DFT results

Task: estimate the r²SCAN result for cubic Ba2MgPtO6 (Fm-3m).
Answer: electronic density of states near the Fermi level (within about 0.4 eV) 0.636 states/eV per atom

Task: estimate the r2SCAN+rVV10 result for a neutral Ga vacancy in MgRhGa (P31m) (27-atom cell).
Answer: electronic density of states near the Fermi level (within about 0.4 eV) 0.390 states/eV per atom

Task: estimate the SOGGA result for a N(i)× center in tetragonal YTe2 (P4/nmm) (24-atom cell) (remark: doubtful).
Answer: electronic density of states near the Fermi level (within about 0.4 eV) 0.408 states/eV per atom

Q: What does r2SCAN+rVV10 give for a V(O)× center (site 1 of 3) in rhombohedral LiBa5Nb4O15 (R-3m) (25-atom cell, from the pure elements)?
A: The ΔEf is 6.94 eV.

Task: estimate the r2SCAN+SOC result for the (100) tetragonal SrPtAgGa2 surface (P4/nmm) (6.6 Å film) (remark: doubtful: it includes the strain energy of another functional's geometry).
Answer: specific surface energy 0.95 J/m2

Q: What does PBEsol+D3 give for monoclinic InSbSe (Pm)?
A: The electron effective mass is 0.35 m_e.

Q: What does MACE-MPA-0 (machine-learned potential) give for Ge substituting for Sb in Sr2ZnSb2 (Ibam) (1 in 12)?
A: The substitution energy E_sub is 1.12 eV.

Task: estimate the GGA-PBEsol result for a N(i)× center in hexagonal CaNi3Si2 (P6/mmm) (36-atom cell).
Answer: electronic density of states near the Fermi level (within about 0.4 eV) 0.512 states/eV per atom

Q: What does PET-OMat-S (machine-learned potential) give for U2MoWB8 (Amm2)?
A: The formation energy from the elements is -0.53 eV/atom.

Task: estimate the HSE result for the (100) tetragonal Sc4TiAs5 surface (I4/m) (8.4 Å film).
Answer: electronic density of states near the Fermi level (within about 0.2 eV) 0.334 states/eV per atom

Task: estimate the r²SCAN result for a Cd(Hg) center (next to 2 Se and 2 Te) in monoclinic Hg2Zn4SeTe5 (Cm) (1 in 6).
Answer: lattice parameter along the a axis 14.52 angstrom, b-axis length 4.377 angstrom, lattice constant c 12.43 angstrom, average distance from the dopant site to its 4 nearest neighbors 2.758 angstrom and relative change in volume per atom -0.051 %

Task: estimate the HSE06+D3(BJ) result for an As(S) center (next to 2 Mo and 1 V) in orthorhombic ZrMo2VS8 (Pmm2) (1 in 16) (remark: doubtful: it includes the strain energy of another functional's geometry).
Answer: substitution energy E_sub 2.00 eV